Simulation summary

| crystal | system | functional | remark | result |
|---|---|---|---|---|
| V_O–2H complex near the o-Hf0.5Zr0.5O2(100)/a-SiO2 interface | 0.6 Å into the a-SiO2 from interface 1 | HSE06 | one site in one model; the passivant doesn't stay bonded at the defect | net spin moment (charge state +4) 0.00 μB |
| vacant Si site near the interface of SiO2 on 4H-SiC(1-100) | depth 1.0 Å on the 4H-SiC side of interface 1, 3C+1O coordination | HSE06 | one site in one model; the defect moves or rebonds away from this site | net spin moment (charge state +2) 0.00 μB; shortest distance across the vacancy, C-C (charge state +2) 1.33 Å |
| W on Si's site near the interface of SiO2 on Si3N4 | 1.2 Å into the amorphous SiO2 from interface 2, at a site bonded to 1 N + 3 O | HSE06 | one site in one model | net spin moment (charge state 0) 2 μB; length of the W atom's shortest bond, to N (charge state 0) 1.900 Å; intrinsic atomic orbital (IAO) charge of the W atom (charge state 0) 1.55 e; largest Hirshfeld spin of one atom, on W (charge state 0) 1.58 μB |
| a Si vacancy near the interface of Al2O3 on Si(001) | 0.4 Å into the Si from interface 2, the lower (001) face of Si against Al2O3, at a site bonded to 2 O + 2 Si | HSE06 | one site in one model; its rebonding leaves an atom further out short of a bond | net spin moment (charge state +2) 0.00 μB; shortest distance across the vacancy, O-Si (charge state +2) 1.75 Å |
| Si on Ga's site with added H near the interface of Si3N4 on the polar faces of GaN | Ga-face GaN(0001)/Si3N4, interface no. 1, 0.8 Å on the GaN side | HSE06 | one site in one model | net spin moment (charge state +1) 1 μB; largest Hirshfeld spin of one atom, on Ga (charge state +1) 0.37 μB |
| NH2-treated Ga dangling bond (N3 back-bonded) near the SiO2/GaN interface on the polar faces | Ga-face GaN(0001)/SiO2, interface no. 1, 0.7 Å on the GaN side | HSE06 | one site in one model; its depth differs with its charge | net spin moment (charge state +1) 1 μB; largest Hirshfeld spin of one atom, on N (charge state +1) 0.73 μB |
| Ga_As near the interface of Al2O3-capped, cation-terminated In0.5Ga0.5As(001) | site 2.6 Å inside In0.5Ga0.5As from interface 1, where the upper (001) face of In0.5Ga0.5As, terminated by cations, meets Al2O3, with 2 Ga and 2 In nearest neighbours | HSE06 | one site in one model | net spin moment (charge state -1) 1 μB; length of the Ga atom's shortest bond, to Ga (charge state -1) 2.399 Å; intrinsic atomic orbital (IAO) charge of the Ga atom (charge state -1) -0.37 e; largest Hirshfeld spin of one atom, on Ga (charge state -1) 0.24 μB |
| interstitial O near the interface of monoclinic HfO2(001) on amorphous SiO2 | 5.4 Å into the amorphous SiO2 from interface 2, bonded to 2 Si at charge 0, bonded to 2 Si at charge -2 | HSE06 | one site in one model; the defect moves or rebonds away from this site | net spin moment (charge state 0) 0.00 μB; length of the O atom's shortest bond, to Si (charge state 0) 1.606 Å; intrinsic atomic orbital (IAO) charge of the O atom (charge state 0) -0.92 e |
| Sn in place of Ga near the interface of amorphous SiO2 atop amorphous InGaZnO4 in model 2 | layer: amorphous InGaZnO4, distance from interface 1: 3.9 Å, bonded atoms: 4 O | HSE06 | one site in one model | net spin moment (charge state +1) 0.00 μB; length of the Sn atom's shortest bond, to O (charge state +1) 1.990 Å; intrinsic atomic orbital (IAO) charge of the Sn atom (charge state +1) 1.75 e |
| an O vacancy with added N near the interface of amorphous Al2O3 on amorphous InGaZnO4 | 6.6 Å into the amorphous InGaZnO4 from interface 2 | HSE06 | one site in one model | net spin moment (charge state -1) 0.00 μB; length of the N atom's shortest bond, to Ga (charge state -1) 1.885 Å; intrinsic atomic orbital (IAO) charge of the N atom (charge state -1) -1.09 e |
| oxygen vacancy with added hydrogen near the interface between HfSiO4 and (001) silicon | a-HfSiO4 region, 0.4 Å from interface 1 (top face of Si(001) facing HfSiO4) | HSE06 | one site in one model | net spin moment (charge state +1) 0.00 μB; length of the H atom's shortest bond, to Si (charge state +1) 1.540 Å; intrinsic atomic orbital (IAO) charge of the H atom (charge state +1) -0.20 e |
| near-interface V_O, amorphous Al2O3 on 1L WSe2 | layer: amorphous Al2O3, distance from interface 1: 4.1 Å, bonded atoms: 4 Al | HSE06+D3(BJ) | one site in one model | net spin moment (charge state +2) 0.00 μB; shortest distance across the vacancy, Al-Al (charge state +2) 3.09 Å |